DFT results

compound; space group; theory; result
MgZnGa4O8; Amm2; MACE-MPA-0+D3(BJ) (machine-learned potential); volume 9.6 Å³/atom
Pd5PbGe; P4/mmm; HSE06; theoretical band gap 0.00 eV